Relaxed structures from a DFT study of Sn on Hf's site next to Zr on Hf's site in HfO2 (P21/c)

They can include metastable forms, forms that only their symmetry keeps from distorting, and reference structures, such as a clean host or a free molecule. Many lattices were held, and may come from another functional. Learned potentials proposed many of the starting structures, and made any amorphous part.

A supercell with the defect (46 Hf, 96 O, 1 Sn and 1 Zr atoms, charge -1, net moment 1 μB), relaxed in HSE06:
144
Lattice="-4.2489 10.3633 -5.2169 4.2489 10.3633 5.2169 11.0918 -5.1816 -5.2374" pbc="T T T"
Sn 7.828 5.359 -8.889
O 6.083 6.58 -7.871
O 6.58 3.771 -7.691
O 6.677 9.052 -7.734
O 8.482 0.878 -7.051
O 3.34 6.031 -7.023
O 8.514 6.064 -6.975
O 8.48 11.248 -7.042
Hf 5.09 4.972 -6.762
Hf 5.089 10.137 -6.766
Hf 7.298 2.363 -6.312
Hf 2.196 7.552 -6.31
Hf 7.291 7.552 -6.311
O 8.991 -1.686 -6.029
O 3.905 3.463 -6.021
O 9.021 3.457 -6.034
O -1.202 8.638 -6.024
O 3.913 8.633 -6.031
O 9.02 8.652 -6.033
O 10.765 -3.832 -5.47
O 10.851 1.267 -5.354
O 10.85 11.593 -5.35
O 5.739 1.253 -5.344
O 0.636 6.426 -5.342
O 5.733 6.429 -5.307
O 10.866 6.441 -5.335
O 0.636 11.603 -5.342
O 5.734 11.615 -5.347
O 6.22 3.926 -5.101
O 1.111 9.098 -5.11
O 6.214 9.106 -5.121
O 8.047 1.716 -4.419
O 2.93 6.908 -4.415
O 8.036 6.915 -4.412
O 2.93 12.084 -4.422
O 8.041 12.08 -4.434
O -2.184 12.161 -4.439
Hf 9.786 -2.398 -4.154
Hf 9.76 2.808 -4.153
Hf 9.761 7.989 -4.152
Hf 9.758 13.177 -4.158
Hf 4.655 2.81 -4.147
Hf -0.441 7.966 -4.145
Hf 4.654 7.985 -4.144
Zr -0.468 13.176 -4.137
Hf 4.649 13.167 -4.149
Hf 6.879 0.207 -3.699
Hf 11.982 0.223 -3.712
Hf 1.765 5.392 -3.696
Hf 6.868 5.399 -3.699
Hf 11.987 5.405 -3.703
Hf 1.759 10.571 -3.692
Hf 6.872 10.58 -3.709
Hf 11.984 10.579 -3.717
Hf 6.872 15.762 -3.704
O 8.595 -0.878 -3.42
O 3.485 4.317 -3.421
O 8.588 4.316 -3.428
O -1.512 9.481 -3.38
O 3.487 9.5 -3.426
O 8.587 9.492 -3.425
O 3.479 14.676 -3.426
O 8.578 14.678 -3.426
O 5.311 1.332 -2.733
O 10.416 1.339 -2.742
O 0.199 6.51 -2.728
O 5.305 6.521 -2.718
O 10.407 6.514 -2.739
O 0.213 11.693 -2.706
O 5.312 11.696 -2.742
O 10.416 11.665 -2.749
O 5.3 16.881 -2.736
O 5.787 -1.34 -2.504
O 0.666 3.849 -2.505
O 5.786 3.844 -2.501
O 10.888 3.847 -2.515
O 0.731 9.02 -2.478
O 5.789 9.026 -2.511
O 10.895 9.021 -2.513
O 0.679 14.222 -2.485
O 5.78 14.205 -2.508
O 2.502 0.866 -1.814
O 7.615 0.86 -1.814
O 7.608 6.043 -1.806
O 2.506 6.051 -1.813
O 12.713 6.059 -1.836
O 2.516 11.238 -1.812
O 7.615 11.231 -1.822
O 2.504 16.406 -1.813
Hf 4.215 -0.221 -1.533
Hf -0.9 4.963 -1.523
Hf 4.227 4.965 -1.53
Hf 9.331 4.966 -1.541
Hf -0.862 10.137 -1.495
Hf 4.226 10.149 -1.54
Hf 9.335 10.147 -1.546
Hf -0.899 15.33 -1.522
Hf 4.22 15.328 -1.541
Hf 1.315 2.374 -1.096
Hf 6.44 2.368 -1.092
Hf 11.547 2.378 -1.1
Hf 1.34 7.551 -1.084
Hf 6.439 7.556 -1.089
Hf 11.555 7.56 -1.094
Hf 1.332 12.74 -1.081
Hf 6.448 12.741 -1.094
Hf 1.313 17.929 -1.09
O 3.05 3.474 -0.832
O 8.16 3.451 -0.821
O 13.216 3.495 -0.814
O 3.058 8.643 -0.807
O 8.158 8.638 -0.819
O 3.051 13.822 -0.812
O 4.874 6.44 -0.111
O 9.982 6.438 -0.129
O 4.884 11.619 -0.138
O 0.181 19.392 0.018
O 0.237 3.95 0.107
O 5.369 3.933 0.099
O 10.453 3.928 0.102
O 0.242 9.108 0.121
O 5.362 9.11 0.095
O 10.458 9.109 0.101
O 0.245 14.277 0.118
O 5.357 14.285 0.106
O 2.071 6.913 0.802
O 7.179 6.907 0.798
O 12.285 6.908 0.789
O 2.08 12.08 0.796
O 7.188 12.085 0.79
O 2.067 17.27 0.797
Hf 3.793 7.996 1.078
Hf 8.901 7.988 1.069
Hf 3.793 13.171 1.074
Hf 6.007 5.401 1.526
Hf 6.012 10.579 1.51
O 2.625 4.35 1.8
O 2.61 9.494 1.806
O 7.734 9.495 1.794
O 2.612 14.669 1.804
O 4.444 6.527 2.495
O 4.459 11.694 2.451
O 4.934 9.036 2.687
Hf 3.355 10.153 3.69
